Calculated properties

gaseous ZnF2 (partial pressure 10 Pa in 100 Pa of N2) was studied in unimolecular rate theory on ωB97M(2)//PBE0-D3(BJ) (remark: the same calculation in ωB97M-V missed its lab check on main-group rates), where its log10 of an upper bound on the total one-step unimolecular decomposition rate in s⁻¹ at 100 °C equals -57.6, its log10 of an upper bound on the total one-step unimolecular decomposition rate in s⁻¹ at 200 °C equals -43.1, its log10 of an upper bound on the total one-step unimolecular decomposition rate in s⁻¹ at 300 °C equals -33.7 and its log10 of an upper bound on the total one-step unimolecular decomposition rate in s⁻¹ at 400 °C equals -27.2.